First-principles data

r2SCAN meta-GGA predicts that CrTc₂O₂F₇(100) (C2/c) has a surface formation energy of 0.8 J m-2.
r2SCAN meta-GGA gives Fe₁₃Co₂Rh₅(107) (I4/mmm) a surface formation energy of 2.6 J m-2.
r2SCAN+rVV10 gives Y₂Rh₂IrAuHg₂(001) (Pmmm) a surface formation energy of 1.6 J m-2.
r2SCAN meta-GGA predicts that ZrRh₄Ir(001) (P4/mmm) has a surface formation energy of 2.6 J m-2.
r2SCAN meta-GGA gives Co₂TiIn(111) (P4/mmm) a surface formation energy of 2.0 J m-2.
r2SCAN meta-GGA gives the (102) surface of La6Gd2O11 (Pm) (remark: may be polar) a surface formation energy of 0.8 J m-2.
r2SCAN+rVV10 predicts that Na₃Cd₄SbS₈(100) (P4̄3m) (remark: perhaps lowered by a distortion) has a surface formation energy of 0.2 J m-2.
r2SCAN+U gives the (0001) surface of Ni5O8 (R-3m) a surface formation energy of 1.0 J m-2.
r2SCAN meta-GGA predicts that SrF₂(131) (Amm2) has a surface formation energy of 0.7 J m-2. When SrF2 (fluorite, Fm-3m) is measured, the surface energy is 0.356 J/m² (controlled cleavage).
r2SCAN meta-GGA predicts that PrNiGe₃(111) (Cmmm) (nonmagnetic calculation) has a surface formation energy of 1.1 J m-2.
r2SCAN meta-GGA predicts that HfFe₂Si₂(001) (Pbcm) has a surface formation energy of 1.9 J m-2.
r2SCAN meta-GGA gives HfZrO₄(201) (P4̄m2) a surface formation energy of 1.4 J m-2.